Computed values

Q: What does r²SCAN give for an O vacancy with added F near the interface of monoclinic HfO2(001) on amorphous SiO2 (0.6 Å into the amorphous SiO2 from interface 1) (remark: one site in one model; shallow levels aren't counted; includes a wider rearrangement of the stack; its depth differs with its charge)?
A: The most stable charge state for EF at the valence band maximum of monoclinic HfO2 is 1 e and the charge state of lowest formation energy, Fermi level at the CBM of monoclinic HfO2 is -1 e.